Computed values

La₃ScAs₄Te₄ (#6) was studied in DFT-r2SCAN, where its excess enthalpy over a mechanical mixture of Pnma ScAsTe and Pnma LaAsTe equals 20.35 meV atom⁻¹.
Within DFT-PBEsol, LaScAs₂Te₂ (#31) is found to have an excess enthalpy over a mechanical mixture of Pnma ScAsTe and Pnma LaAsTe of 17.27 meV atom⁻¹.